DFT results

Within LAK on r2SCAN geometries, an In atom (bonded to 5 O at 2.05 to 2.22 Å) in InGaZnO4 quenched into the amorphous state at 3 K ps⁻¹ (sample 5, generated by quenching, no defect introduced) (remark: such values missed their lab check, which had only other elements; a learned potential made the glass) is found to have an indium-115 quadrupolar coupling C_Q of 404 MHz.
Within DFT (r2SCAN), an In atom (bonded to 6 O; 3.94 Å from the defect) at interstitial H (charge -1; as a hydroxyl; nearest metals Ga at 2.4 Å, Zn at 2.7 Å, Ga at 2.8 Å, Zn at 2.8 Å and Zn at 3.0 Å) in amorphous In-Ga-Zn oxide (In:Ga:Zn = 3:1:1) (remark: such values missed their lab check, which had only other elements; a learned potential made the glass; it may ionize in a larger cell; metals trap two of the electrons, and in HSE06 such forms are almost never as stable as charge +1; includes a lasting rearrangement of the glass) is found to have an indium-115 quadrupolar coupling C_Q of 123 MHz and an asymmetry ηQ of the quadrupole coupling tensor of 0.31.
Within DFT (r2SCAN), an In atom (bonded to 6 O; 2.46 Å from the defect) at interstitial H (charge -1; as H on metal; nearest metals In at 1.8 Å, In at 2.2 Å, In at 2.5 Å, In at 3.0 Å and In at 3.1 Å) in amorphous indium gallium oxide with an atomic In:Ga ratio of 3:1 (remark: such values missed their lab check, which had only other elements; a learned potential made the glass; usually not the lowest form at this charge) is found to have an indium-115 quadrupolar coupling C_Q of -187 MHz and an asymmetry ηQ of the quadrupole coupling tensor of 0.80.
An In atom (bonded to 6 O; 3.86 Å from the defect) at an O vacancy holding two H (charge +2; as one H on metal and a hydroxyl; the missing O was bonded to 1 In, 1 Ga and 1 Zn; nearest metals Ga at 1.8 Å, Zn at 2.1 Å, In at 2.1 Å, Ga at 3.0 Å and Zn at 3.6 Å) in amorphous In-Ga-Zn-O (In:Ga:Zn = 2:1:1) was studied in LAK on r2SCAN geometries (remark: such values missed their lab check, which had only other elements; a learned potential made the glass; includes a lasting rearrangement of the glass), where its indium-115 quadrupolar coupling C_Q equals 222 MHz.
Within HSE06 on r2SCAN geometries, an In atom (bonded to 5 O; 4.00 Å from the defect) at an O vacancy holding one H (charge +1; as H on metal; the missing O was bonded to 2 In, 1 Ga and 1 Zn; nearest metals Ga at 1.7 Å, In at 2.1 Å, In at 2.6 Å, Zn at 2.6 Å and Ga at 3.7 Å) in amorphous In-Ga-Zn-O (In:Ga:Zn = 1:3:2) (remark: such values missed their lab check, which had only other elements; a learned potential made the glass) is found to have an indium-115 quadrupolar coupling C_Q of -107 MHz.